GGA-PBEsol predicts that ordered ZnSnS0.5Se0.5Te (R3m) has a D_calc of 6.457 g/cm^3, an average nearest-neighbor distance ⟨d_NN⟩ of 2.810 Å, a length of lattice vector a of 4.053 Å, a cell length c of 39.83 Å and an avg. NN distance at the Zn site (6 neighbors) of 2.764 Å.
r2SCAN+rVV10 gives Ta2Sn3S6Se4 (P3m1) a length of lattice vector a of 3.608 Å, a cell length c of 30.33 Å, a D_calc of 5.954 g/cm^3, an average nearest-neighbor distance ⟨d_NN⟩ of 2.567 Å, a shortest Sn–X distance (X in the first shell) of 2.557 Å and a longest center-to-vertex distance in the Sn coordination polyhedron of 2.655 Å.